Computed values

Task: estimate the r²SCAN+rVV10 result for the reaction O-SiI3* + H2O → O-SiI2(OH)* + HI (co-reactant's ligand exchange; following O-H* + SiI4 → O-SiI3* + HI; the grafted Si is bonded to one O of the surface) on α-cristobalite SiO2(101) slab with 4.9 single Si–OH groups per square nanometer of surface (1.63 nm² cell).
Answer: final-state Si–O bond length (new bond) 1.62 Å and final-state H–O bond length (new bond) 0.97 Å

Q: What does r²SCAN+rVV10 give for the reaction SiH3(NSi2H6) → SiH3* + NSi2H6* (dissociative adsorption) on bare (-111) surface of monoclinic HfO2 (1.31 nm² cell)?
A: The final-state Si–O bond length (new bond) is 1.65 Å and the final-state N–Hf bond length (new bond) is 2.15 Å.